DFT results

According to PET-MAD-S 1.6 (machine-learned potential), a neutral Al-on-Ti antisite (site 3 of 3) in Ti3WAl8 (space group Amm2) (36-atom cell, from the pure elements) has a defect formation energy of 1.5 eV. At the PET-OMAD-S (machine-learned potential) level, Si3Ge (space group P-4m2) shows a volume of 21 Å³/atom. At the PBEsol level, Ba<sub>La</sub> in KLaO<sub>2</sub> (space group R-3m, no. 166) (sublattice concentration 1/7) shows a net spin moment of the cell of 0.999 μB and a largest spin moment on one atom of 0.085 μB. At the MS2 level, a sheet of AgCuF<sub>4</sub> (space group P2<sub>1</sub>/c, no. 14) (1-layer slab) shows an ionization energy of 7.2 eV. According to PBEsol, the (001) surface of GaBi (space group P4/nmm) (9.4 Å film) has a surface energy of 0.3 J/m2. According to PBE, neutral O<sub>i</sub> in Al<sub>2</sub>NP (space group R-3m, no. 166) (28-atom simulation cell, with respect to the elemental phases) (remark: doubtful: it includes the strain energy of another functional's geometry) has a defect formation energy of -2.2 eV. At the PBEsol level, Ag<sub>Ir</sub> in LaIrIn<sub>5</sub> (space group P4/mmm, no. 123) (sublattice concentration 1/4) shows a density of states within about 0.4 eV of the Fermi level of 0.407 states/eV per atom. At the PBEsol level, B substituting for C in Zr2CSn MAX phase (space group P63/mmc) (1 in 8) (remark: doubtful: it includes the strain energy of another functional's geometry) shows a substitution energy of 0.8 eV.